Q: What does HSE06 give for Ti3MoWAl (space group I4/mmm)?
A: The lowest zone-centre optic mode frequency (negative when imaginary) is 38.14 cm-1.

Task: estimate the PBEsol result for Rh3Pd2PtO6 (space group C2/m).
Answer: heat of formation -0.59 eV per atom

As measured, unstrained PbO (tetragonal, P4/nmm) has a band gap of 1.9 eV (indirect).
Q: What does DD-PBE0 give for α-lead(II) oxide (under uniaxial strain of -1.5% in the [001] direction)?
A: The computed band gap is 1.94 eV.

Task: estimate the r2SCAN result for VNi2 (space group Cmcm).
Answer: ρ_calc 8.312 g cm⁻³, mean nearest-neighbour distance 2.424 Å, lattice parameter a 7.520 Å, unit-cell parameter b 4.346 Å, lattice parameter c 4.116 Å and mean V-site bond distance (CN = 12) 2.531 Å

Task: estimate the PBEsol result for CsAgC2 (space group C2/m) (remark: doubtful: it relaxed to a cell whose proportions differ from the given one's by over 8%).
Answer: orientationally averaged electronic relative permittivity εr,∞ 3.333 and static refractive index n(0) averaged over directions 1.826

When Ca2Ta2O7 (monoclinic weberite polytype) is measured, the static permittivity is 22.6 (ceramic, microwave frequency, corrected for porosity).
Q: What does r2SCAN+D3(BJ)-ATM give for calcium pyrotantalate (space group Fd-3m)?
A: The static dielectric constant κ is 54.9.

Task: estimate the r2SCAN result for LaYTa2O8 (space group P2).
Answer: harmonic mean of the directional hole effective masses 2.114 m0

Task: estimate the rev-vdW-DF2 result for 1T-hafnium disulfide (space group P-3m1).
Answer: atomic volume 21.9 A^3/atom

Q: What does r2SCAN give for HfMn3P2 (space group I4mm)?
A: The lowest zone-centre optic mode frequency (negative when imaginary) is 121.7 cm-1.

Task: estimate the PET-OMat-S (machine-learned potential) result for LaCuAl3 (space group Fmm2).
Answer: atomic volume 19.8 A^3/atom

Task: estimate the HSE06 result for β-Cu2HgI4 (space group I-42m) (+3% uniaxial strain along [001], other dimensions held).
Answer: lowest zone-centre optic mode frequency (negative when imaginary) 38.45 cm-1

Q: What does LDA give for CsKPdH2 (space group I4mm) (remark: doubtful)?
A: The orientationally averaged electronic relative permittivity εr,∞ is 5.754 and the static refractive index n(0) averaged over directions is 2.399.

Q: What does HSE06 give for barium hexafluoropalladate (space group Fm-3m)?
A: The computed direct band gap is 4.610 eV, the harmonic mean of the directional hole effective masses is 7.613 m0, the G_VRH is 14.59 GPa, the aggregate Young's modulus Y (VRH) is 39.24 GPa, the elastic tensor component C11 is 103.9 GPa and the elastic tensor component C12 is 11.19 GPa.

Q: What does HSE06 give for MnAgAu2S4 (space group I-42m)?
A: The computed band gap is 0.00 eV.

Task: estimate the TASK result for InScB2N4 (space group I-42m).
Answer: conduction-band effective mass 0.60 m0

Q: What does PBEsol give for Mg3Cu2Tl (space group P4/mmm) (remark: doubtful: the k-mesh, or the interpolation on it, may be too coarse; without LO-TO splitting)?
A: The highest Γ-point phonon frequency is 269 cm-1.

Experimentally, unstrained AlN (wurtzite, P63mc) has a band gap of 6.23 eV.
Q: What does LDA give for rock-salt aluminum nitride (biaxially strained by +2.4% in the (001) plane, cell otherwise fixed)?
A: The computed band gap is 3.89 eV.

Q: What does vdW-DF-C09 give for ordered In0.5Ga0.5P0.5As0.5 (space group Pmm2) (under uniaxial strain of -3.6% in the [001] direction)?
A: The atomic volume is 24.4 A^3/atom.

Task: estimate the LDA result for ZnHfN2 (space group I-42d) (biaxial ε∥ = +2.4%, (001) plane).
Answer: computed band gap 2.11 eV

Q: What does PET-MAD-S 1.6 (machine-learned potential) give for HgZnO2 (space group C222)?
A: The atomic volume is 14.3 A^3/atom.

Q: What does PBEsol give for RbHgBiBr3Cl3 (space group P1)?
A: The vt (polycrystal) is 0.916 km s⁻¹ and the Debye temperature ΘD from the average sound velocity is 92.76 K.

Q: What does HISS give for La5ScIn2N2 (space group I4/mmm)?
A: The atomic volume is 25.5 A^3/atom.

Q: What does HISS give for InGa3P3Bi (space group R3m)?
A: The atomic volume is 23.8 A^3/atom.

Q: What does r2SCAN+rVV10 give for SrMn2Sb2 (space group I4/mmm) (at 0.5 GPa)?
A: The maximum spin magnetic moment on a single atom is 4.178 Bohr magnetons.

Task: estimate the HSE06 result for MgPbCdO2ICl (space group Cm).
Answer: computed direct band gap 3.826 eV

Q: What does SG4 give for InGa5ScP7 (space group R3m)?
A: The computed band gap is 0.83 eV.

Task: estimate the revTPSS result for molybdenum diarsenide (space group C2/m).
Answer: density of states within about 0.2 eV of the Fermi energy 0.354 states/eV per atom

Task: estimate the PBEsol result for ordered K0.75Na0.25Cl (space group Cmmm).
Answer: bulk elastic modulus 20 GPa

Task: estimate the LDA result for chalcopyrite cadmium tin arsenide (space group I-42d).
Answer: atomic volume 27.3 A^3/atom

Task: estimate the HSE06 result for CsAlSe3 (space group Cc) (+1.6% biaxial strain in the (001) plane, other dimensions held).
Answer: computed direct band gap 2.923 eV

Q: What does PBEsol give for ordered Zr0.5Ti3.5CN (space group Imm2)?
A: The longitudinal sound velocity vl (polycrystalline) is 8.380 km s⁻¹, the vt (polycrystal) is 4.813 km s⁻¹ and the Debye temperature ΘD from the average sound velocity is 678.5 K.

Q: What does MACE-MPA-0 (machine-learned potential) give for ordered ScP0.5Sb0.5 (space group P4/mmm)?
A: The atomic volume is 22.3 A^3/atom.